[r2SCAN] Nb₂Fe₃Rh (P6₃/mmc, no. 194): ε″ (interband, 3 eV) = 21, ε″ (interband, 5 eV) = 9.5
[r2SCAN+rVV10] WSe₂ (C2/m, no. 12): ε″ (interband, 3 eV) = 8.0, ε″ (interband, 5 eV) = 12